First-principles data

Sr2N2Cl in C2/c was studied in vdW-DF3-opt2, where its density of states within about 0.2 eV of the Fermi level equals 0.446 states/eV per atom.

Within HSE06, the (100) surface of FeCoPt4Ni2 in I4/mmm (9.5 Å film) is found to have a density of states within about 0.2 eV of the Fermi level of 0.299 states/eV per atom, a spin polarisation near the Fermi level of -21.99 % and a largest spin moment on one atom of 3.717 μB.